Computed values

[r2SCAN+rVV10] Ru(0001) slab with H adatoms in threefold fcc sites at full monolayer coverage, surface Ru atom (bonded to 4 H and 9 Ru; 0.1 Å above the adsorbate-free surface's top heavy atom) beside adsorbed atomic H, coverage 0.99 per nm²: Ru-H bond length (min) = 1.59 Å, longest Ru–H bond length = 1.80 Å, min. Ru-Ru bond distance = 2.72 Å, largest bonded Ru–Ru distance = 2.74 Å